trigonal BGe$_{6}$V$_{10}$ (space group P-31m)
functional: DFT (r2SCAN)
B 2p orbital occupancy per atom: 2.6
occupied B 2p band center relative to the Fermi level: -3.33 eV

orthorhombic MgPtSn (space group Pnma)
functional: DFT (r2SCAN)
Pt 5d orbital occupancy per atom: 9.2
occupied Pt 5d band center relative to the Fermi level: -3.73 eV
Sn 5s orbital occupancy per atom: 1.5
occupied Sn 5s band center relative to the Fermi level: -8.04 eV
Sn 5p orbital occupancy per atom: 3.1
occupied Sn 5p band center relative to the Fermi level: -3.73 eV

orthorhombic AuSi$_{3}$Sr$_{2}$ (space group Fmmm)
functional: DFT (r2SCAN)
Au 5d orbital occupancy per atom: 9.7
occupied Au 5d band center relative to the Fermi level: -5.41 eV
Si 3p orbital occupancy per atom: 3.4
occupied Si 3p band center relative to the Fermi level: -3.04 eV

tetragonal InPt$_{9}$Sc$_{2}$ (space group P4/mmm)
functional: DFT (r2SCAN)
Sc 3d orbital occupancy per atom: 1.8
occupied Sc 3d band center relative to the Fermi level: -3.08 eV
Pt 5d orbital occupancy per atom: 9.0
occupied Pt 5d band center relative to the Fermi level: -3.30 eV
In 5s orbital occupancy per atom: 1.2
occupied In 5s band center relative to the Fermi level: -6.15 eV

Y6BiSb3Te2 (space group C2/m)
functional: r2SCAN+rVV10
Y 4d orbital occupancy per atom: 2.1
Bi 6s orbital occupancy per atom: 1.6
occupied Bi 6s band center relative to the Fermi level: -11.36 eV
Bi 6p orbital occupancy per atom: 3.9
occupied Bi 6p band center relative to the Fermi level: -2.72 eV
Sb 5s orbital occupancy per atom: 1.5

tetragonal Cu$_{2}$NiS$_{4}$Sb (space group I-42m)
functional: DFT (r2SCAN)
Cu 3d orbital occupancy per atom: 9.7
occupied Cu 3d band center relative to the Fermi level: -2.44 eV
Ni 3d orbital occupancy per atom: 8.7
occupied Ni 3d band center relative to the Fermi level: -2.22 eV
Sb 5s orbital occupancy per atom: 1.7
occupied Sb 5s band center relative to the Fermi level: -10.11 eV

trigonal AsCl$_{2}$Gd$_{2}$ (space group P-3m1)
functional: r2SCAN+rVV10
Gd 5d orbital occupancy per atom: 1.9
occupied Gd 5d band center relative to the Fermi level: -3.74 eV
Gd 4f orbital occupancy per atom: 7.1
occupied Gd 4f band center relative to the Fermi level: -6.19 eV
As 4s orbital occupancy per atom: 1.4
occupied As 4s band center relative to the Fermi level: -11.41 eV

tetragonal GaPtY$_{2}$ (space group P4/mmm)
functional: DFT (r2SCAN)
Ga 4p orbital occupancy per atom: 2.3
occupied Ga 4p band center relative to the Fermi level: -2.13 eV